DFT results

| crystal | case | method | remark | result |
|---|---|---|---|---|
| the second transition state in the aqueous cleavage of the Si-N bond of Si(NHSiH3)(OH)2-NHSiH3 (a cluster model of silicon nitride) by acid hydrolysis with H3O⁺ | 3 further explicit waters, etchant at 1 mol/L, associative path; at this point: H transfer | B3LYP-D4/C-PCM | - | Si–N distance to the leaving group 1.991 Å |
| subsurface interstitial B under the Si-terminated PtSi(011) surface | axes b < a < c, 1.3 B atoms/nm², most stable site 2.37 to 4.73 Å deep | r2SCAN+rVV10 on rescaled rev-vdW-DF2 geometries | the same calculation in rev-vdW-DF2 missed its lab check on pure metals; a host atom moved far off its site; reference state: metastable, as a structure with a displaced host atom lies lower | energy relative to the adsorbed state B* 1.00 eV |